When a (100) surface slab of BaCoSi2 (thickness ≈ 10 Å, indices referred to the ordered cell) is calculated with DFT-HSE06, the density of electronic states g(E) within roughly 0.2 eV on either side of the Fermi level is 0.440 states/eV per atom.
When a neutral Ir interstitial in Y2IrNi3As4 (space group P-4m2) (30-atom cell) is calculated with DFT-r2SCAN (remark: doubtful: a label or description may not fit the structure that was computed), the density of electronic states g(E) within roughly 0.4 eV on either side of the Fermi level is 0.433 states/eV per atom.
When AlPt3Y2 (space group #194) is calculated with DFT-r2SCAN, the formation energy per atom is -1.3 eV per atom.
When NaHF2 (space group Pnnm) is calculated with SCAN+rVV10 (remark: doubtful: it includes the strain energy of another functional's geometry), the formation energy per atom is -2.4 eV per atom. Experiment gives NaHF2 (R-3m) a formation enthalpy of -216.6 kcal/mol, or -2.348 eV/atom (298 K).